1. Sc₃As₂Te (#164): r²SCAN+rVV10 volume 21.9 Å³/atom
2. chalcopyrite copper iron sulfide: r²SCAN+rVV10 formation energy -0.53 eV/atom [experimental value: formation enthalpy -0.4933 eV/atom (tetragonal, 298 K)]
3. Fe2P-type Pt₂Ge (#189), compare: structure: PBEsol against the same structure energy in PBEsol above the lower structure in its try's report 27 meV per atom
4. calcite-type aluminum orthoborate: HSE06 calculated band gap 7.94 eV